Task: estimate the PBEsol result for ordered Ga1.5Al1.5N2As (No. 25) (-1% uniaxial strain along [010]).
Answer: average volume per atom 14.1 Å^3/atom

Q: What does PBEsol give for CuAgBr2 (No. 160)?
A: The formation energy from the elements is -0.34 eV/atom.